| Crystal | Space group | System | Functional | Remark | Fermi contact hyperfine coupling a$_{iso}$ of ¹⁷O [MHz] | Anisotropic ¹⁷O hyperfine coupling constant b (A∥ = a + 2b) [MHz] | ¹⁷O quadrupolar coupling constant C$_{Q}$ [MHz] | Atomic spin population (Voronoi partitioning) [electrons] |
|---|---|---|---|---|---|---|---|---|
| monoclinic hafnium oxide | P2$_{1}$/c | Cu substituting for Hf (CuHf), charge 0, spin 1/2, about C1 symmetry, nucleus: O with 3 Hf at 2.06 to 2.16 Å and 1 O at 2.35 Å, 2.35 Å from the atom with the most spin | PBEsol on HSE06 geometries | a lower, rearranged state exists | -25.3 | -37.2 | -3.32 | 0.236 |
| α-quartz SiO2 | P3221 | Se on O's site, charge -1, spin 1/2, about C1 symmetry, nucleus: O with 2 Si at 1.58 to 1.67 Å, 1.67 Å from the atom with the most spin | PBEsol on HSE06 geometries | this charge is never the stable one | -27.7 | -1.41 | -5.20 | 0.014 |